Calculated properties

| Formula | System | Method | Remark | Result |
|---|---|---|---|---|
| rutile TiO2 | (V_O–F_O) defect complex, q = +3 | r2SCAN meta-GGA | - | Bader charge of one Ti atom 1.7 Å from the defect center 2.27 e; Bader charge of one O atom 2.1 Å from the defect center -1.19 e; Bader charge of one O atom 2.4 Å from the defect center -1.16 e; Bader charge of one O atom 2.5 Å from the defect center -1.18 e; Bader charge of one O atom 2.6 Å from the defect center -1.18 e; Bader charge of one Ti atom 2.6 Å from the defect center 2.34 e |
| chlorinated (0001) surface of α-Al2O3 carrying 5.1 terminal (singly bonded) Cl and 5.1 bridging OH per nm² | Ti atom (in C9H21O3Ti; bonded to 3 O, and to 3 O of the surface) of the adsorbed product of the step O-H* + Ti(OiPr)4 → O-Ti(OiPr)3* + iPrOH, coverage = 0.73/nm2 | r2SCAN on r2SCAN+rVV10 geometries | the product may have lower forms; less sure, as electrons probably drifted into a level that the hole pulls down | q_Bader(Ti) with the core hole (hole charge included) 1.99 e; extra electrons in the adsorbate's Bader volumes with the core hole relative to the ground state (overestimate of charge transfer) 0.53 |
| bare TiN(100) surface | surface Ti atom (bonded to 5 N, and to N of the adsorbate; level with the adsorbate-free surface's top heavy atom; one of 4 alike) beside the adsorbed product of the step Sn(NMe2)4 → Sn(NMe2)3* + NMe2*, coverage = 0.86/nm2 | r2SCAN on r2SCAN+rVV10 geometries | the product may have lower forms | atoms-in-molecules (AIM) charge on Ti in the ground state 1.91 e; q_Bader(Ti) with the core hole (hole charge included) 1.53 e; difference between the highest and lowest initial-state Ti 2p3/2 shifts of like atoms 0.20 eV |
| clean Ti(0001) surface | surface Ti atom (bonded to H and 9 Ti; level with the adsorbate-free surface's top heavy atom; one of 2 alike) beside the adsorbed product of the step NH3 → NH2* + H* (NH3 dissociates at a bond to H), coverage = 0.84/nm2 | r2SCAN on r2SCAN+rVV10 geometries | the product may have lower forms | atoms-in-molecules (AIM) charge on Ti in the ground state -0.02 e; q_Bader(Ti) with the core hole (hole charge included) -0.56 e |
| amorphous Al3O3N with one added Ti atom | charge state +2, ground-state site in each structural model, averaged over models | r2SCAN meta-GGA | a learned potential made the glass | Bader charge of Ti 1.46 e; net magnetic moment (spin) 1 Bohr magnetons |
| amorphous HfO2 between TiN(001) electrodes | Ti atom (bonded to 6 N at 2.08 to 2.22 Å; bonded to the added N; in the electrode's outer plane) at interstitial N (2.2 Å into the amorphous HfO2 from the electrode's outer plane) in a stack | r2SCAN meta-GGA | one small model of the interface; the stack has a lower, rebuilt form; includes a wider rearrangement of the stack | titanium net charge from Bader partitioning of the ground-state density 1.93 e |